r²SCAN+rVV10 run on tetragonal AgZn2InTe4 (space group I-4) finished: net magnetic moment μ = 0.00 μB per atom
r2SCAN run on Cs2CuF6 (space group I4/mmm) (remark: the magnetic order is undecided) finished: net magnetic moment μ = 0.11 μB per atom
r2SCAN run on hexagonal In2Bi (space group P63/mmc) finished: net magnetic moment μ = 0.00 μB per atom
r2SCAN run on antiperovskite Y3TlC finished: net magnetic moment μ = 0.00 μB per atom